DFT results

Formula	Symmetry	Functional	Remark	Photon energy at which the direct absorption coefficient reaches 1 μm⁻¹ [eV]	Calculated onset–gap separation (E_onset − E_gap) [eV]	Photon energy at which the direct absorption coefficient reaches 10 μm⁻¹ [eV]	Direct-transition absorption coefficient α(589 nm) [per μm]	Ideal solar cell efficiency η (thickness L = 0.5 μm, direct absorption) [%]
orthorhombic ThK₂F₆	Immm, no. 71	r2SCAN shifted to the HSE06 gap	-	9.42	0.40	9.65	0.00	0.0
monoclinic C₅H₅NCl₂	P2₁/m, no. 11	r2SCAN+rVV10 shifted to the HSE06 gap	-	4.00	0.00	4.20	0.00	0.0
Sr3LaMnCrO8	Amm2	r2SCAN+U shifted to the HSE06 gap	-	3.99	1.29	4.21	0.00	0.0
trigonal Tc₂AgLiO₈	P-3m1, no. 164	r2SCAN shifted to the HSE06 gap	-	3.65	0.09	3.75	0.00	0.8
monoclinic CaCl₂F₂	C2/m, no. 12	r2SCAN+rVV10 shifted to the HSE06 gap	-	4.95	0.69	6.63	0.00	0.0
orthorhombic NpNa₂KO₄	Fmmm, no. 69	r2SCAN shifted to the HSE06 gap	-	3.32	0.01	3.33	0.00	2.1
Na2BaU2O7	I4/mmm	r2SCAN+U shifted to the HSE06 gap	-	5.19	1.38	5.31	0.00	0.1
orthorhombic LaCm₃O₄Cl₄	Amm2, no. 38	r2SCAN shifted to the HSE06 gap	-	5.80	0.29	6.04	0.00	0.0
tetragonal TaNa₂FrSe₄	I-42m, no. 121	r2SCAN+rVV10 shifted to the HSE06 gap	-	2.94	0.01	3.28	0.00	5.3
Cs3KSb2O5	Cm	r2SCAN+rVV10 shifted to the HSE06 gap	-	3.99	0.03	4.14	0.00	0.0
triclinic C₁₉H₁₅NO₅	P-1, no. 2	r2SCAN+rVV10 shifted to the HSE06 gap	-	4.04	0.00	4.04	0.00	0.0
BaSr3S4	P4/mmm	r2SCAN+rVV10 shifted to the HSE06 gap	-	3.43	0.16	4.04	0.00	1.7
tetragonal AlGaNa₂O₄	I-4, no. 82	r2SCAN shifted to the HSE06 gap	-	5.45	0.17	5.96	0.00	0.0
orthorhombic Ga₄Ba₅Se₁₀	Fmm2, no. 42	r2SCAN+rVV10 shifted to the HSE06 gap	-	3.19	0.35	3.37	0.00	2.8
RbNaCdCl4	P21/m	r2SCAN+rVV10 shifted to the HSE06 gap	-	5.24	0.07	5.86	0.00	0.0
orthorhombic Mn₂Rb₃Cl₄F₃	Imm2, no. 44	r2SCAN+U shifted to the HSE06 gap	-	6.16	0.63	6.65	0.00	0.0
monoclinic C₁₃H₁₁ClO₃	P2₁, no. 4	r2SCAN+rVV10 shifted to the HSE06 gap	-	3.35	0.21	3.37	0.00	1.8
tetragonal vanadium trifluoride oxide	P4₁, no. 76	r2SCAN shifted to the HSE06 gap	-	5.22	0.08	5.39	0.00	0.0
orthorhombic KSbNO₃F₃	Pbca, no. 61	r2SCAN shifted to the HSE06 gap	-	4.85	0.09	4.91	0.00	0.0
YTiSbO6	P312	r2SCAN shifted to the HSE06 gap	-	4.86	0.22	5.12	0.00	0.0
triclinic C₁₄H₈Br₆	P-1, no. 2	r2SCAN+rVV10 shifted to the HSE06 gap	-	3.26	0.06	3.55	0.00	2.4
C20H15Br2NO	P-1	r2SCAN+rVV10 shifted to the HSE06 gap	-	3.23	0.07	3.25	0.00	2.2
C5H10ErNO8	P21	r2SCAN+rVV10 shifted to the HSE06 gap	4f levels left out	6.57	0.13	6.96	0.00	0.0
orthorhombic CdCs₂I₃Br	Immm, no. 71	r2SCAN+rVV10 shifted to the HSE06 gap	-	3.00	0.30	3.74	0.00	4.1
CaB2O4	Pbcn	r2SCAN shifted to the HSE06 gap	-	7.40	0.27	8.35	0.00	0.0
Bi6MgO8(SO4)2	C2	r2SCAN shifted to the HSE06 gap + SOC	-	4.03	0.05	4.60	0.00	0.0
monoclinic CrCaO₂I	C2/m, no. 12	r2SCAN+U shifted to the HSE06 gap	-	3.56	0.07	3.86	0.00	1.0
CdGaAlS4	I-4	r2SCAN shifted to the HSE06 gap	-	3.60	0.03	4.41	0.00	0.9
rhombohedral ScLa₃K₄S₈	R-3m, no. 166	r2SCAN+rVV10 shifted to the HSE06 gap	-	3.42	0.30	3.67	0.00	1.7
Hg(AsF6)F	P21/c	r2SCAN+rVV10 shifted to the HSE06 gap	-	5.35	0.76	6.15	0.00	0.0
triclinic K₂N₂O₅	P1, no. 1	r2SCAN shifted to the HSE06 gap	-	4.33	0.04	6.34	0.00	0.0
triclinic C₂₂H₁₈Cl₂N₂Pd	P-1, no. 2	r2SCAN+rVV10 shifted to the HSE06 gap	-	4.14	0.25	4.49	0.00	0.0